DFT results

| formula | space group | case | method | result |
|---|---|---|---|---|
| tetragonal Mo₂Ag₂Cu | I4mm, tetragonal | 12 GPa | HSE06 | DOS near EF (about ±0.2 eV) 0.503 states/eV per atom |
| HfZrCTe | P63mc | - | r2SCAN | DOS near EF (about ±0.2 eV) 0.221 states/eV per atom |
| η-AuSn4 | Ccce | -1.6% uniaxial strain along [001] | r2SCAN | DOS near EF (about ±0.2 eV) 0.414 states/eV per atom; E_strain 1.663 meV/atom; uniaxial stress (tension positive) -1.112 GPa |
| orthorhombic Eu₂Cu₂In | Immm, orthorhombic | - | HSE12s | DOS near EF (about ±0.2 eV) 0.450 states/eV per atom; DOS spin polarization near EF -11.44 %; highest spin moment of any atom 7.042 μB |